Calculated properties

formula; system; method; remark; result
m-HfO2; Ba substitutional on Hf next to a Ba substitutional on Hf, charge -1, spin 1/2, about C1 symmetry, nucleus: Ba with 9 O at 2.35 to 3.32 Å, part of the defect, 2.57 Å from the atom with the most spin; HSE; "this charge is never the stable one; the isotropic part lacks core polarization"; "principal ¹³⁷Ba hyperfine value (smallest in size) -9.31 MHz; principal ¹³⁷Ba hyperfine value (middle in size) -9.68 MHz; principal ¹³⁷Ba hyperfine value (largest in size) -10.0 MHz"
SiH3CH3(ads) → SiH2CH3(ads) + H(ads) on acac-precovered (1.9 nm⁻²) Ni/Si-terminated NiSi(111); 1.54 nm² cell, acac: acetylacetonate; harmonic transition-state theory on RPBE//rev-vdW-DF2; the reactant is unbound in this method, so this means little; "log10 of the forward rate constant in s⁻¹ (200 °C) 8.1; log10 of the forward rate constant in s⁻¹ (300 °C) 8.8; log10 of the forward rate constant in s⁻¹ (400 °C) 9.2"
cubic diamond (C); Pt at a substitutional site, charge -1, spin 3/2, about Td symmetry, nucleus: C with 4 C at 1.54 to 1.56 Å, 2.96 Å from the atom with the most spin, mean of 12 alike; PBEsol on HSE06 geometries; -; "isotropic ¹³C hyperfine coupling a 4.58 MHz; axial ¹³C hyperfine coupling b (A∥ = a + 2b) -0.35 MHz; net spin on the atom (in its Voronoi cell) 0.019 electrons"
Ga2O3 in the amorphous phase; O atom (bonded to 3 Ga at 1.87 to 2.05 Å), pristine structure from quench run 5; HSE06 on r2SCAN geometries; "such values missed their lab check; a learned potential made the glass"; quadrupole coupling C_Q of ¹⁷O -4.40 MHz
α-cristobalite SiO2(101) with 4.9 single silanols per nm²; "band of the antisymmetric N-C stretch of CH3 bonded to N (the higher in wavenumber of 2 such; 2 modes per cell) at the reacting site after the step O-H* + HfCp(NMe2)3 → O-Hf(NMe2)3* + CpH, 1.6 nm² cell"; rev-vdW-DF2; the product may have lower forms; mean length of the stretching bonds 1.454 Å
the reaction SiBrCl2* → SiCl2* + Br* on Mo/Si-terminated tetragonal MoSi2(110); -; r2SCAN+rVV10//rev-vdW-DF2; "the same calculation in rev-vdW-DF2 missed its lab check; the top lies below the separated reactants or products"; activation barrier from the adsorbed reactant -0.01 eV
InSb (F-43m) at a substitutional Se doping level of 4.5×10²⁰ cm⁻³ (Sb-site dopant fraction x = 3.12%); neutral dopants in a periodic supercell, lattice constants fixed at the undoped r2SCAN+rVV10 values, without SOC; LAK on r2SCAN geometries; "the same calculation in HSE06 missed its lab check; the sampled k-points may miss some valleys"; "optical effective mass of the electrons 0.179 m_e; unscreened plasma energy 1.86 eV"
reaction Ru(cymene)(chd)(g) + 5 CH3CH(CH3)OH(g) → Ru(s) + 5 CH3C(CH3)O(g) + 8 C2H4(g); chd: 1,3-cyclohexadiene, cymene: p-cymene; optB88-vdW//rev-vdW-DF2; this method missed its lab check, putting depositions too far uphill; "electronic reaction energy 6.15 eV; reaction free energy with each gas at 1 bar (200 °C) -0.82 eV; reaction free energy with each gas at 1 bar (300 °C) -2.10 eV; reaction free energy with each gas at 1 bar (400 °C) -3.36 eV"
HfSe2 under SnSSe (Se-Sn-S from the bottom), AbC BaC-stacked bilayer; stacking sequence read from the bottom up, capital letters denote anions, lattice-matched by strain; optB86b-vdW; not checked against measurements; "electrostatic potential step (vacuum above minus below) -400.8 mV; interlayer shear mode of rigid layers 11.6 cm-1; interlayer breathing mode of rigid layers 28.2 cm-1"
complex of Ga(CH3)2F with SiF3CH3 formed when Ga(CH3)3 and SiF4 exchange ligands in the gas phase; S = 0; ωB97X-D3(BJ); -; "Ga-C distance (bond that the reaction breaks) 4.17 Å; Ga-C Mayer bond order (bond that the reaction breaks) 0.00; Si-F distance (bond that the reaction breaks) 2.91 Å; Si-F Mayer bond order (bond that the reaction breaks) 0.06; Ga-F distance (bond that the reaction forms) 1.81 Å; Ga-F Mayer bond order (bond that the reaction forms) 0.80"
polar-oriented GaN with Si3N4 overlayers; "Si dangling bond (backed by three N) (charge 0; spin moment 1 μB; 1.0 Å into the amorphous Si3N4 from the interface at the N face (000-1) of GaN; nearest its centre are Si at 0.0 Å, N at 1.8 Å and N at 1.8 Å) in a stack"; PBEsol on HSE06 geometries; "atoms' shifts narrowly missed their lab check; one small model of the interface"; "initial-state Si 2p binding-energy shift caused by the defect (one atom 0.0 Å from the defect's centre) 0.15 eV; initial-state N 1s binding-energy shift caused by the defect (mean over 3 atoms 1.8 Å from the defect's centre) 0.07 eV; initial-state Si 2p binding-energy shift caused by the defect (one atom 2.7 Å from the defect's centre) 0.03 eV; initial-state N 1s binding-energy shift caused by the defect (one atom 2.7 Å from the defect's centre) 0.09 eV; initial-state Si 2p binding-energy shift caused by the defect (one atom 2.9 Å from the defect's centre) 0.02 eV; initial-state Ga 2p binding-energy shift caused by the defect (one atom 3.0 Å from the defect's centre) 0.02 eV"
sinoite (Si2N2O); F substitutional on O next to a N antisite on the O site, charge-state-specific ground-state geometry; DD-r2SCAN; not checked against measurements; "relaxation volume (charge +1, Fermi level at the valence band top) 1.9 Å³; relaxation volume (charge +1, Fermi level at the conduction band bottom) 12.0 Å³"